Formula	Symmetry	Functional	Result	experiment
Ge3SiO8	Cmmm	SevenNet-0 (machine-learned potential)	atomic volume 9.3 A^3/atom	-
AlTaO4	P-4m2	PBE	unit-cell parameter a 3.405 angstrom; cell parameter along the c axis 5.199 angstrom; volumetric mass density 7.494 g/cm3; average nearest-neighbor distance ⟨d_NN⟩ 1.913 angstrom	AlTaO4 (alumotantite, Pbcn): density 7.47 g/cm³